r2SCAN run on amorphous InGaZnO4 (cooled at 3 K/ps), O atom (bonded to 1 In, 2 Ga and 1 Zn; 3.13 Å from the defect) at an O vacancy (charge +2; the missing O was bonded to 3 In; nearest metals In at 2.2 Å, In at 2.3 Å, In at 2.4 Å, Zn at 2.8 Å and Ga at 3.4 Å) (remark: not checked against measurements; a learned potential made the glass; includes a lasting rearrangement of the glass; without the cell's charged background, about 0.2 eV higher per unit of positive charge; with the core hole its sign may differ) finished: initial-state O 1s binding-energy shift (relative to its element's mean in the defect-free film) = 0.19 eV, initial-state O 1s binding-energy shift (relative to the same atom without the defect) = 0.09 eV